At the r2SCAN+rVV10//rev-vdW-DF2 level, the formation of Ir4Si5(s) + 6 SiF4(g) + 11 H2(g) + 11 CH4(g) from 4 IrF6(g) + 11 SiH3CH3(g) (remark: this method missed its lab check, putting depositions too far uphill) shows an electronic energy of reaction of -66.90 eV, a Gibbs reaction energy at 200 °C, all gases at 1 bar each of -72.68 eV, a Gibbs reaction energy at 300 °C, all gases at 1 bar each of -73.91 eV and a Gibbs reaction energy at 400 °C, all gases at 1 bar each of -75.16 eV.
According to r2SCAN+rVV10//rev-vdW-DF2, the reaction RuH2(PF3)4(g) + 1/8 chd(g) → Ru(s) + 4 PF3(g) + 3/4 CH4(g) (chd: 1,3-cyclohexadiene) (remark: this method missed its lab check, putting depositions too far uphill) has an electronic energy of reaction of 2.26 eV, a Gibbs reaction energy at 200 °C, all gases at 1 bar each of -0.58 eV, a Gibbs reaction energy at 300 °C, all gases at 1 bar each of -1.14 eV and a Gibbs reaction energy at 400 °C, all gases at 1 bar each of -1.69 eV.
At the r2SCAN+rVV10//rev-vdW-DF2 level, the reaction 4/3 AlH3(N(CH3)3)(g) + MoBr4(g) → Mo(s) + 4/3 AlBr3(g) + 4/3 N(CH3)3(g) + 2 H2(g) (remark: this method missed its lab check, putting depositions too far uphill) shows an electronic energy of reaction of -2.90 eV, a Gibbs reaction energy at 200 °C, all gases at 1 bar each of -4.26 eV, a Gibbs reaction energy at 300 °C, all gases at 1 bar each of -4.53 eV and a Gibbs reaction energy at 400 °C, all gases at 1 bar each of -4.79 eV.
According to RPBE//rev-vdW-DF2, the reaction Rh(CH2CHCH2)3(g) + 5/2 SiH2Cl2(g) → RhSi(s) + 3 CH3CHCH2(g) + 3/2 SiCl2(g) + 2 HCl(g) (remark: this method missed its lab check, putting depositions too far uphill) has an electronic energy of reaction of -0.54 eV, a Gibbs reaction energy at 200 °C, all gases at 1 bar each of -2.87 eV, a Gibbs reaction energy at 300 °C, all gases at 1 bar each of -3.36 eV and a Gibbs reaction energy at 400 °C, all gases at 1 bar each of -3.85 eV.